Simulation summary

trigonal Sn$_{4}$GeS$_{5}$Se$_{5}$ (P3m1, No. 156), -3% uniaxial strain along [11-20]
functional: PBE+D3(BJ)
energy relative to the unstrained cell: 6.850 meV/atom
uniaxial stress, positive in tension: -3.186 GPa

rhombohedral Hf$_{6}$AlC$_{7}$ (R$\bar{3}$m, No. 166)
functional: PBEsol
formation energy: -0.80 eV/atom